PET-OMat corrected by r2SCAN+U, by classical dynamics predicts that infinite-layer BaCuO<sub>2</sub> (element: O, temperature: 1200, vacancies: 2) (remark: from a line fitted to a curved Arrhenius plot) has an Arrhenius activation energy of oxygen diffusivity with 2% of oxygen sites unoccupied from MD simulations using a DFT-corrected machine-learning potential of 0.78 eV. PET-MAD corrected by r2SCAN+U, by classical dynamics predicts that orthorhombic Ac<sub>2</sub>Zn<sub>2</sub>O<sub>5</sub> [Pnma] (element: O, temperature: 1200, vacancies: 2) (remark: from a line fitted to a curved Arrhenius plot) has an Arrhenius activation energy of oxygen diffusivity with 2% of oxygen sites unoccupied from MD simulations using a DFT-corrected machine-learning potential of 1.07 eV. PET-OMat corrected by r2SCAN+U, by classical dynamics gives rhombohedral LaFeO<sub>3</sub> an Arrhenius activation energy of oxygen diffusivity with 2% of oxygen sites unoccupied from MD simulations using a DFT-corrected machine-learning potential of 0.50 eV, a log₁₀ D*(O) (value or upper bound, 1200 K, 2% O vacancies, MD with a DFT-corrected MLIP) of -6.32 cm²/s and a log₁₀ of the 1200 K O ionic conductivity σ (O vacancy fraction 2%, may be an upper limit) of -0.71 log₁₀ of S/cm. PET-MAD corrected by r2SCAN, by classical dynamics gives La3Bi5O12 [I-43m] (element: O, temperature: 1200, vacancies: 2) (remark: from a line fitted to a curved Arrhenius plot) an Arrhenius activation energy of oxygen diffusivity with 2% of oxygen sites unoccupied from MD simulations using a DFT-corrected machine-learning potential of 1.67 eV. PET-MAD corrected by r2SCAN+U, by classical dynamics gives cubic Y<sub>3</sub>Bi<sub>5</sub>O<sub>12</sub> [I2<sub>1</sub>3] (element: O, temperature: 1200, vacancies: 2) an Arrhenius activation energy of oxygen diffusivity with 2% of oxygen sites unoccupied from MD simulations using a DFT-corrected machine-learning potential of 0.74 eV.